Calculated properties

## NaLiTa2O6 (R3)
MACE-MPA-0 (machine-learned potential) results
Voigt–Reuss–Hill shear modulus: 70.68 GPa
Young's modulus E in the Hill approximation: 172.7 GPa
highest Γ-point phonon frequency of the simulation cell: 916.8 cm^-1
LiTaO3–NaTaO3 mixing energy (R3c endmembers as reference): 18.66 meV per atom
isotropic Poisson ratio (VRH): 0.222
speed of sound (longitudinal, polycrystalline): 5.347 km s⁻¹

## TiNbGe2Si2 (C2)
SevenNet-0 (machine-learned potential) results
Voigt–Reuss–Hill shear modulus: 57.94 GPa
Young's modulus E in the Hill approximation: 152.6 GPa

## Ag2InGaTe4 (I-4)
DFT-PBEsol results
Voigt–Reuss–Hill shear modulus: 16.13 GPa
Young's modulus E in the Hill approximation: 43.40 GPa
AgInTe2–AgGaTe2 mixing energy (I-42d endmembers as reference): 1.619 meV per atom
isotropic Poisson ratio (VRH): 0.345
speed of sound (longitudinal, polycrystalline): 3.367 km s⁻¹
polycrystalline transverse sound velocity: 1.637 km s⁻¹

## Sr4Ca4SnGe3 (Pm)
PET-OMat-S (machine-learned potential) results
Voigt–Reuss–Hill shear modulus: 19.50 GPa
Young's modulus E in the Hill approximation: 48.13 GPa
highest Γ-point phonon frequency of the simulation cell: 188.6 cm^-1
SrCaSn–SrCaGe mixing energy (Pnma endmembers as reference): 5.567 meV per atom
isotropic Poisson ratio (VRH): 0.234
speed of sound (longitudinal, polycrystalline): 3.921 km s⁻¹